Calculated properties

PBEsol gives the (010) surface of monoclinic Ta2NiGe (space group P21/m, no. 11) (5.4 Å film) a density of states within about 0.2 eV of the Fermi energy of 0.620 states/eV per atom.
LDA predicts that triclinic Ge5S2SeTe2 (space group P1, no. 1) has a calculated energy gap between occupied and unoccupied states of 0.000 eV.
PET-OMat-S (machine-learned potential) gives the (100) surface of tetragonal SrCo2GeP (space group I4mm, no. 107) (5.7 Å film) a surface energy σ of 1.23 J/m^2.
HSE12s gives tetragonal CaYSe2 (space group P4/mmm, no. 123) a density of states within about 0.4 eV of the Fermi energy of 0.264 states/eV per atom.
MACE-MPA-0 (machine-learned potential) predicts that tetragonal PdNiSn4 (space group P4/mmm, no. 123) has an average volume per atom of 22.5 Å³ per atom.
r2SCAN gives a neutral Cl-site vacancy (site 2 of 2) in tetragonal Fr2AsCl5 (space group I4mm, no. 107) (32-atom cell, from the pure elements) a defect formation energy of 2.62 eV.
r2SCAN gives the (10-10) surface of trigonal Mn2Ga2Sn (space group P-3m1, no. 164) (11.3 Å film) an E_vac − E_F of 4.15 eV.
optB88-vdW gives FeRhAl2 (space group P4/mmm) a density of states within about 0.2 eV of the Fermi energy of 0.681 states/eV per atom, a mean carrier speed at the Fermi energy of 3.212 10⁵ m/s, a DOS spin polarization near E_F of -45.83 % and a largest atomic spin magnetic moment of 0.335 Bohr magnetons.
r2SCAN gives the (100) surface of CoPdP (space group P4/nmm) (8.9 Å film) a surface energy σ of 1.78 J/m^2.
vdW-DF-cx predicts that a (110)-cut slab of LaAlGe (about 8 Å thick) has an E_vac − E_F of 3.35 eV.
HSE06 gives the (100) surface of tetragonal Ba2InO3Br (space group P4/nmm, no. 129) (6.4 Å film) a surface energy σ of 0.71 J/m^2.
HSE06 predicts that monoclinic Gd6AsO8 (space group Cm, no. 8) (far pair) has a calculated widest band gap in the vicinity of the Fermi level of 2.654 eV, a calculated energy gap between occupied and unoccupied states of 2.654 eV, a total magnetization of the cell of 84 Bohr magnetons and a largest atomic spin magnetic moment of 6.930 Bohr magnetons.
PBEsol predicts that orthorhombic Pt2Cu5Ge (space group Pbam, no. 55) has an average volume per atom of 12.7 Å³ per atom.
LDA predicts that a neutral Ag vacancy in Ca2Pd3Ag (space group R-3m) (24-atom cell, from the pure elements) (remark: doubtful: it includes the strain energy of another functional's geometry) has a defect formation energy of 1.83 eV.
vdW-DF gives triclinic CuSiF6 (space group P-1, no. 2) a magnetic moment of 0.12 Bohr magnetons per atom.
AM05 predicts that tetragonal Sr4BiTe2Br (space group I4/mmm, no. 139) has a calculated widest band gap in the vicinity of the Fermi level of 1.023 eV and a calculated energy gap between occupied and unoccupied states of 1.023 eV.
r2SCAN gives a neutral Ag-site vacancy in cubic AgInBi (space group F-43m, no. 216) (24-atom cell) a density of states within about 0.4 eV of the Fermi energy of 0.513 states/eV per atom.
r2SCAN gives hexagonal Y4ZnC2Bi (space group P-6m2, no. 187) a density of states within about 0.4 eV of the Fermi energy of 0.565 states/eV per atom.
r2SCAN predicts that the (11-20) surface of hexagonal LaRhGa (space group P63/mmc, no. 194) (6.5 Å film) (remark: doubtful: the cell's symmetry or starting geometry may have kept it from a lower structure) has an E_vac − E_F of 3.42 eV.
PBEsol predicts that the (110) surface of orthorhombic K2LiInAs2 (space group Cmce, no. 64) (14.8 Å film) has an IP of 3.65 eV.
PBEsol gives the (110) surface of tetragonal NbRuRhAl (space group P4mm, no. 99) (8.5 Å film) an E_vac − E_F of 4.50 eV.
r2SCAN+SOC gives a neutral Hg-on-Te antisite (next to 3 Cd and 1 Hg) in Cd4HgS3Te2 (space group Cm) (30-atom cell, from the pure elements) (remark: doubtful: it includes the strain energy of another functional's geometry) a defect formation energy of 1.95 eV.
PBEsol gives triclinic CoPt4Cu3 (space group P1, no. 1) a density of states within about 0.4 eV of the Fermi energy of 0.908 states/eV per atom, a DOS spin polarization near E_F of -29.36 % and a largest atomic spin magnetic moment of 1.804 Bohr magnetons.
r2SCAN predicts that neutral As on the P site in orthorhombic In2Ga2PAs3 (space group Fmm2, no. 42) (32-atom cell) has a mean radial shift ⟨Δr⟩ of the defect's first neighbours (negative if inward) of 0.061 Å and a greatest distance moved by any host atom of 0.069 Å.
PBEsol predicts that a neutral Ni-on-Cr antisite in CrNiGe (space group Cmcm) (24-atom cell) has a mean radial shift ⟨Δr⟩ of the defect's first neighbours (negative if inward) of -0.005 Å and a greatest distance moved by any host atom of 0.057 Å.
BLYP gives a neutral As-site vacancy in trigonal In2PAs (space group P3m1, no. 156) (36-atom cell) (remark: doubtful) a total magnetization of the cell of 0.001 Bohr magnetons and a largest atomic spin magnetic moment of 0.000 Bohr magnetons.
r2SCAN predicts that Mn2Co2SiGe (space group Pmn21) has a formation energy of -0.37 eV atom⁻¹.
PET-MAD-S 1.6 (machine-learned potential) predicts that Ta substituting for Zr in ZrGe (space group Pnma) (1 in 16) has a ΔE_sub of 1.66 eV.
PET-OMat-S (machine-learned potential) gives orthorhombic Hf2Fe2IrRhAlIn (space group I212121, no. 24) a formation energy of -0.56 eV atom⁻¹.
r2SCAN+D3(BJ) gives a 2D slab of monoclinic CaOCl (space group C2/m, no. 12) (2 layers) an IP of 7.69 eV.
rVV10 predicts that a Hf dopant on a Zr site (site 2 of 2) in monoclinic Zr2WMoS8 (space group Pm, no. 6) (1 in 8) has a ΔE_sub of 0.12 eV.
r2SCAN+D3(BJ) predicts that a neutral Ga-site vacancy (site 1 of 4) in triclinic In4Ga4SSe7 (space group P1, no. 1) (32-atom cell) has a mean radial shift ⟨Δr⟩ of the defect's first neighbours (negative if inward) of -0.426 Å and a greatest distance moved by any host atom of 0.845 Å.